| formula | system | functional | remark | result |
|---|---|---|---|---|
| a-InGaZnO (In:Ga:Zn = 1:2:1) | O atom (neighbours Ga at 1.86 Å (which has 5 O), Zn at 1.88 Å (4 O), In at 2.20 Å (5 O); 3.08 Å from the defect) at an O vacancy (charge 0; the missing O was bonded to 3 In; nearest metals In at 1.8 Å, In at 2.0 Å, In at 2.6 Å, Ga at 3.4 Å and Ga at 4.0 Å), convolved with a 1 eV broadening function, energies calibrated on the observed peak of ZnO | r2SCAN with a full core hole | such values missed their lab check; a learned potential made the glass; includes a lasting rearrangement of the glass | O K-edge absorption threshold (taken at a cross-section of 0.25 Mb) 531.81 eV; E_centroid (O K-edge XAS, 528–548 eV) 538.79 eV; location of the 1st of 5 maxima in the O K-edge absorption cross-section 533.7 eV; position of the 2nd of 5 oxygen K-edge absorption peaks 535.3 eV; O K-edge absorption peak energy (3rd of 5 peaks) 537.4 eV; X-ray absorption peak energy Ep (O K edge, 4th of 5 peaks) 541.3 eV |
| Ga₂O₃ with an amorphous structure | O atom (neighbours Ga at 1.83 Å (which has 4 O), Ga at 1.87 Å (4 O), Ga at 1.92 Å (5 O)), pristine structure from quench run 2, 1 eV line broadening, absolute energy scale set by the measured peak of ZnO | r2SCAN with a full core hole | such values missed their lab check; a learned potential made the glass | O K-edge absorption threshold (taken at a cross-section of 0.25 Mb) 533.02 eV; E_centroid (O K-edge XAS, 528–548 eV) 539.24 eV; location of the 1st of 4 maxima in the O K-edge absorption cross-section 534.9 eV; position of the 2nd of 4 oxygen K-edge absorption peaks 536.8 eV; O K-edge absorption peak energy (3rd of 4 peaks) 539.2 eV; X-ray absorption peak energy Ep (O K edge, 4th of 4 peaks) 541.4 eV |
| amorphous InGaZnO4 | O atom (of a hydroxyl; neighbours Ga at 2.02 Å (which has 5 O), In at 2.28 Å (6 O), In at 2.33 Å (5 O); H at 0.983 Å; 0.98 Å from the defect) at interstitial H (charge +1; as a hydroxyl; nearest metals In at 2.5 Å, In at 2.7 Å, In at 2.7 Å, Ga at 2.7 Å and Ga at 2.8 Å), 1 eV broadening, energy scale calibrated to ZnO's measured peak | r2SCAN with a full core hole | such values missed their lab check; a learned potential made the glass | O K-edge absorption threshold (taken at a cross-section of 0.25 Mb) 533.42 eV; E_centroid (O K-edge XAS, 528–548 eV) 539.40 eV; location of the 1st of 4 maxima in the O K-edge absorption cross-section 534.9 eV; position of the 2nd of 4 oxygen K-edge absorption peaks 536.8 eV; O K-edge absorption peak energy (3rd of 4 peaks) 538.8 eV; X-ray absorption peak energy Ep (O K edge, 4th of 4 peaks) 543.5 eV |
| a-InGaZnO (In:Ga:Zn = 4:1:1) | O atom (neighbours In at 2.04 Å (which has 5 O), In at 2.08 Å (5 O), In at 2.11 Å (5 O)), pristine structure from quench run 2, 1 eV line broadening, absolute energy scale set by the measured peak of ZnO | r2SCAN with half a core hole | such values missed their lab check; a learned potential made the glass | O K-edge absorption threshold (taken at a cross-section of 0.25 Mb) 531.40 eV; E_centroid (O K-edge XAS, 528–548 eV) 538.55 eV; location of the 1st of 4 maxima in the O K-edge absorption cross-section 533.2 eV; position of the 2nd of 4 oxygen K-edge absorption peaks 536.9 eV; O K-edge absorption peak energy (3rd of 4 peaks) 540.8 eV; X-ray absorption peak energy Ep (O K edge, 4th of 4 peaks) 544.1 eV |
| a-InGaZnO (In:Ga:Zn = 1:3:2) | O atom (neighbours Ga at 1.84 Å (which has 4 O), In at 2.09 Å (5 O), In at 2.16 Å (6 O)), pristine structure from quench run 3, 1 eV line broadening, absolute energy scale set by the measured peak of ZnO | LAK with a full core hole on r2SCAN geometries | such values missed their lab check; a learned potential made the glass | O K-edge absorption threshold (taken at a cross-section of 0.25 Mb) 531.77 eV; E_centroid (O K-edge XAS, 528–548 eV) 538.62 eV; location of the 1st of 6 maxima in the O K-edge absorption cross-section 533.1 eV; position of the 2nd of 6 oxygen K-edge absorption peaks 535.1 eV; O K-edge absorption peak energy (3rd of 6 peaks) 537.0 eV; X-ray absorption peak energy Ep (O K edge, 4th of 6 peaks) 538.9 eV |
| a-InGaZnO (In:Ga:Zn = 2:1:1) | O atom (neighbours In at 2.11 Å (which has 5 O), In at 2.12 Å (6 O), In at 2.21 Å (5 O), In at 2.32 Å (6 O)), pristine structure from quench run 4, 1 eV line broadening, absolute energy scale set by the measured peak of ZnO | r2SCAN with half a core hole | such values missed their lab check; a learned potential made the glass | O K-edge absorption threshold (taken at a cross-section of 0.25 Mb) 531.40 eV; E_centroid (O K-edge XAS, 528–548 eV) 538.28 eV; location of the 1st of 3 maxima in the O K-edge absorption cross-section 533.3 eV; position of the 2nd of 3 oxygen K-edge absorption peaks 535.8 eV; O K-edge absorption peak energy (3rd of 3 peaks) 540.2 eV |
| amorphous In-Ga oxide (In:Ga = 3:1) | O atom (neighbours Ga at 1.84 Å (which has 4 O), Ga at 1.87 Å (5 O), In at 2.22 Å (6 O)), defect-free, quenched sample 4, 1 eV broadening, energy scale calibrated to ZnO's measured peak | r2SCAN with half a core hole | such values missed their lab check; a learned potential made the glass | O K-edge absorption threshold (taken at a cross-section of 0.25 Mb) 532.08 eV; E_centroid (O K-edge XAS, 528–548 eV) 539.02 eV; location of the 1st of 3 maxima in the O K-edge absorption cross-section 534.0 eV; position of the 2nd of 3 oxygen K-edge absorption peaks 536.7 eV; O K-edge absorption peak energy (3rd of 3 peaks) 540.8 eV |
| a-In-Ga-O (cation ratio In:Ga = 1:1) | O atom (neighbours Ga at 1.84 Å (which has 4 O), Ga at 1.85 Å (4 O), In at 2.10 Å (6 O)), pristine structure from quench run 4, 1 eV line broadening, absolute energy scale set by the measured peak of ZnO | LAK with a full core hole on r2SCAN geometries | such values missed their lab check; a learned potential made the glass | O K-edge absorption threshold (taken at a cross-section of 0.25 Mb) 532.44 eV; E_centroid (O K-edge XAS, 528–548 eV) 538.91 eV; location of the 1st of 3 maxima in the O K-edge absorption cross-section 536.6 eV; position of the 2nd of 3 oxygen K-edge absorption peaks 538.5 eV; O K-edge absorption peak energy (3rd of 3 peaks) 546.7 eV |
| a-InGaZnO (In:Ga:Zn = 5:1:6) | O atom (neighbours In at 2.09 Å (which has 5 O), In at 2.19 Å (6 O), In at 2.37 Å (6 O), In at 2.45 Å (6 O)), pristine structure from quench run 3, 1 eV line broadening, absolute energy scale set by the measured peak of ZnO | LAK with a full core hole on r2SCAN geometries | such values missed their lab check; a learned potential made the glass | O K-edge absorption threshold (taken at a cross-section of 0.25 Mb) 531.04 eV; E_centroid (O K-edge XAS, 528–548 eV) 537.87 eV; location of the 1st of 2 maxima in the O K-edge absorption cross-section 532.4 eV; position of the 2nd of 2 oxygen K-edge absorption peaks 537.9 eV |
| amorphous In-Ga-Zn oxide (In:Ga:Zn = 1:1:2) | O atom (neighbours Ga at 1.89 Å (which has 4 O), Zn at 1.98 Å (4 O), In at 2.03 Å (4 O)), defect-free, quenched sample 4, 1 eV broadening, energy scale calibrated to ZnO's measured peak | LAK with a full core hole on r2SCAN geometries | such values missed their lab check; a learned potential made the glass | O K-edge absorption threshold (taken at a cross-section of 0.25 Mb) 531.28 eV; E_centroid (O K-edge XAS, 528–548 eV) 538.45 eV; location of the 1st of 2 maxima in the O K-edge absorption cross-section 535.3 eV; position of the 2nd of 2 oxygen K-edge absorption peaks 546.7 eV |
| amorphous In-Ga-Zn oxide (In:Ga:Zn = 4:2:3) | O atom (neighbours Zn at 1.87 Å (which has 4 O), In at 2.06 Å (5 O), In at 2.08 Å (6 O)), defect-free, quenched sample 2, 1 eV broadening, energy scale calibrated to ZnO's measured peak | LAK with a full core hole on r2SCAN geometries | such values missed their lab check; a learned potential made the glass | O K-edge absorption threshold (taken at a cross-section of 0.25 Mb) 531.18 eV; E_centroid (O K-edge XAS, 528–548 eV) 538.46 eV; location of the 1st of 3 maxima in the O K-edge absorption cross-section 533.6 eV; position of the 2nd of 3 oxygen K-edge absorption peaks 537.4 eV; O K-edge absorption peak energy (3rd of 3 peaks) 544.5 eV |
| amorphous In-Zn oxide (In:Zn = 1:1) | O atom (neighbours Zn at 2.00 Å (which has 4 O), Zn at 2.06 Å (4 O), In at 2.16 Å (6 O), In at 2.32 Å (5 O)), defect-free, quenched sample 2, 1 eV broadening, energy scale calibrated to ZnO's measured peak | r2SCAN with half a core hole | such values missed their lab check; a learned potential made the glass | O K-edge absorption threshold (taken at a cross-section of 0.25 Mb) 531.20 eV; E_centroid (O K-edge XAS, 528–548 eV) 538.35 eV; location of the 1st of 3 maxima in the O K-edge absorption cross-section 533.6 eV; position of the 2nd of 3 oxygen K-edge absorption peaks 536.4 eV; O K-edge absorption peak energy (3rd of 3 peaks) 539.9 eV |
| a-InGaZnO (In:Ga:Zn = 1:1:4) | O atom (of a hydroxyl; neighbours Zn at 2.00 Å (which has 4 O), Zn at 2.03 Å (4 O), Zn at 2.08 Å (6 O); H at 1.002 Å; 1.0 Å from the defect) at interstitial H (charge +1; as a hydroxyl; nearest metals Zn at 2.4 Å, Zn at 2.4 Å, Zn at 2.5 Å, Zn at 2.7 Å and Zn at 2.8 Å), convolved with a 1 eV broadening function, energies calibrated on the observed peak of ZnO | r2SCAN with half a core hole | such values missed their lab check; a learned potential made the glass | O K-edge absorption threshold (taken at a cross-section of 0.25 Mb) 533.56 eV; E_centroid (O K-edge XAS, 528–548 eV) 540.38 eV; location of the 1st of 2 maxima in the O K-edge absorption cross-section 540.8 eV; position of the 2nd of 2 oxygen K-edge absorption peaks 545.6 eV |
| a-InGaZnO (In:Ga:Zn = 2:1:2) | O atom (of a hydroxyl; neighbours In at 2.21 Å (which has 6 O), In at 2.32 Å (6 O), In at 2.34 Å (5 O); H at 0.993 Å; 0.99 Å from the defect) at interstitial H (charge +1; as a hydroxyl; nearest metals In at 2.5 Å, Ga at 2.7 Å, In at 2.7 Å, In at 2.9 Å and Ga at 2.9 Å), convolved with a 1 eV broadening function, energies calibrated on the observed peak of ZnO | r2SCAN with half a core hole | such values missed their lab check; a learned potential made the glass | O K-edge absorption threshold (taken at a cross-section of 0.25 Mb) 533.18 eV; E_centroid (O K-edge XAS, 528–548 eV) 539.68 eV; location of the 1st of 2 maxima in the O K-edge absorption cross-section 534.7 eV; position of the 2nd of 2 oxygen K-edge absorption peaks 540.2 eV |
| a-InGaZnO (In:Ga:Zn = 3:1:2) | O atom (neighbours Zn at 1.97 Å (which has 4 O), Zn at 2.02 Å (4 O), In at 2.08 Å (5 O), Zn at 2.10 Å (5 O); 2.47 Å from the defect) at an O vacancy (charge +2; the missing O was bonded to 2 In and 2 Zn; nearest metals Zn at 2.1 Å, In at 2.4 Å, In at 2.5 Å, Zn at 2.5 Å and In at 3.2 Å), convolved with a 1 eV broadening function, energies calibrated on the observed peak of ZnO | LAK with a full core hole on r2SCAN geometries | such values missed their lab check; a learned potential made the glass | O K-edge absorption threshold (taken at a cross-section of 0.25 Mb) 531.42 eV; E_centroid (O K-edge XAS, 528–548 eV) 538.68 eV; location of the 1st of 3 maxima in the O K-edge absorption cross-section 533.8 eV; position of the 2nd of 3 oxygen K-edge absorption peaks 538.1 eV; O K-edge absorption peak energy (3rd of 3 peaks) 544.6 eV |
| a-InGaZnO (In:Ga:Zn = 10:1:1) | O atom (neighbours In at 2.07 Å (which has 6 O), In at 2.12 Å (6 O), In at 2.21 Å (6 O), Zn at 2.30 Å (5 O)), pristine structure from quench run 3, 1 eV line broadening, absolute energy scale set by the measured peak of ZnO | r2SCAN with half a core hole | such values missed their lab check; a learned potential made the glass | O K-edge absorption threshold (taken at a cross-section of 0.25 Mb) 531.19 eV; E_centroid (O K-edge XAS, 528–548 eV) 538.43 eV; location of the 1st of 3 maxima in the O K-edge absorption cross-section 533.2 eV; position of the 2nd of 3 oxygen K-edge absorption peaks 539.6 eV; O K-edge absorption peak energy (3rd of 3 peaks) 541.1 eV |
| a-InGaZnO (In:Ga:Zn = 3:1:1) | O atom (neighbours Ga at 1.81 Å (which has 5 O), In at 2.13 Å (6 O), In at 2.18 Å (6 O)), pristine structure from quench run 1, 1 eV line broadening, absolute energy scale set by the measured peak of ZnO | LAK with a full core hole on r2SCAN geometries | such values missed their lab check; a learned potential made the glass | O K-edge absorption threshold (taken at a cross-section of 0.25 Mb) 532.22 eV; E_centroid (O K-edge XAS, 528–548 eV) 538.15 eV; location of the 1st of 2 maxima in the O K-edge absorption cross-section 534.4 eV; position of the 2nd of 2 oxygen K-edge absorption peaks 537.8 eV |
| amorphous In2O3 | O atom (neighbours In at 2.11 Å (which has 5 O), In at 2.15 Å (5 O), In at 2.27 Å (6 O), In at 2.36 Å (6 O)), defect-free, quenched sample 1, 1 eV broadening, energy scale calibrated to ZnO's measured peak | r2SCAN with a full core hole | such values missed their lab check; a learned potential made the glass | O K-edge absorption threshold (taken at a cross-section of 0.25 Mb) 531.47 eV; E_centroid (O K-edge XAS, 528–548 eV) 538.02 eV; location of the 1st of 3 maxima in the O K-edge absorption cross-section 533.0 eV; position of the 2nd of 3 oxygen K-edge absorption peaks 537.7 eV; O K-edge absorption peak energy (3rd of 3 peaks) 543.1 eV |